First-principles data

formula; space group; system; method; result
Cd6Te5Se; Cm; +1.5% biaxial strain in the (010) plane; HSE; "calculated smallest direct gap 1.218 eV; energy relative to the unstrained cell 3.116 meV/atom; mean in-plane stress, positive in tension 0.974 GPa"
KMgAgTe2; I-4m2, no. 119; -; r2SCAN+D4; volume 30.5 Å³ per atom
Ge2SSe3; Pmn21; -; rev-vdW-DF2; volume 22.5 Å³ per atom
Ba2TaSnO6; P4/mmm, no. 123; -; HISS; volume 14.0 Å³ per atom